First-principles data

r2SCAN meta-GGA run on monoclinic hafnia [P21/c, #14], (F_O–Ba_Hf) defect complex, on the O site with 3 Hf neighbours at a mean 2.08 Å, net spin 1 μB at charge 0 and 0 μB at charge -1 (remark: one charge is never the lowest (negative U); the host also self-traps holes; from an extrapolated curve; such barriers missed their lab check, and real ones can be far lower) finished: classical barrier to hole trapping by the defect in charge state -1, from configuration-coordinate curves = 0.01 eV, Marcus barrier for valence-band hole capture by the -1 charge state = 0.05 eV